Simulation summary

formula & system & functional & remark & result \\
\hline
antipolar orthorhombic (Pbca) HfO2 with Si on 6.25% of the cation sites & clamped to the polar phase's (111) plane at 0% biaxial strain, in its own lowest orientation, one quasi-random Hf30Si2O64 cell & DFT-PBEsol & not checked against measurements & calculated band gap (counting any defect levels) 3.8 eV \\
o-HfO2 (Pca2₁, polar) & biaxial strain +1% in the (001) film plane, domain-wall-free switching along the path that swaps polar and spacer layers & HSE06 on r2SCAN+rVV10 geometries & the band's highest image may be no saddle & calculated band gap (at the transition state) 6.4 eV \\
wurtzite Al0.75Sc0.25N with hafnium substituted on 12.5% of cation sites and a compensating cation-vacancy concentration of 4.17% of cation sites & fully relaxed, one Al28Sc12Hf6N48 SQS, uniform switching through the layered hexagonal (P6_3/mmc) structure & HSE06 on r2SCAN+rVV10 geometries & - & calculated band gap (at the transition state) 3.1 eV \\
planar-constrained hexagonal h-AlN with 33.3% of the cations replaced by In & in-plane cell vectors of the wurtzite phase's (0001) plane scaled by +2% biaxial strain, one special quasi-random Al32In16N48 cell & DFT (LDA) & the same calculation in HSE06 missed its lab check & calculated band gap (counting any defect levels) 1.8 eV \\